crystal & symmetry & system & theory & remark & result \\
\hline
Y/F co-doped SrHfO3 perovskite (1 Y replacing Hf and 1 F replacing O per 8 f.u.) & - & lowest arrangement found, stress-free, space group P1, pseudocubic axes a ≤ b ≤ c & GGA-PBEsol & the same calculation in r2SCAN+rVV10 missed its lab check & soft-mode frequency along a 190 cm-1; soft-mode frequency along b 198 cm-1; soft-mode frequency along c 133 cm-1; soft-mode share of the ionic permittivity along a 0.14; soft-mode share of the ionic permittivity along b 0.09; soft-mode share of the ionic permittivity along c 0.13 \\
NbC & Fm-3m & 1/2[1-10](111) slip & LDA on r2SCAN geometries & not checked against measurements & unstable stacking fault energy (relaxed only along the normal) 2811 mJ/m² \\